DFT results

Compound  System  Theory  Remark  ω_harm of the guest (highest mode, fixed host) [cm-1]  Harmonic vibrational frequency of the guest's 2nd highest mode with the glass atoms frozen [cm-1]
densified non-crystalline SiO2  one Kr atom, at one cell's bottleneck, in a ring of 7 Si and 7 O atoms, centred 1.91 Å from the nearest atom of the undisturbed glass, closest contact Kr to O 2.63 Å, at the transition state  r2SCAN+rVV10  the glass is a bond-switching model  220  170